Simulation summary

## the gas-phase reaction SiMe(OH)3 → SiMe(OH)2 + OH
a collision-limit estimate on r2SCAN-D4//PBE0-D3(BJ) results
remark: not checked against measurements
log10 of an upper bound on the high-pressure rate constant in s⁻¹ (200 °C): -41.5
log10 of an upper bound on the high-pressure rate constant in s⁻¹ (300 °C): -31.0
log10 of an upper bound on the high-pressure rate constant in s⁻¹ (400 °C): -23.7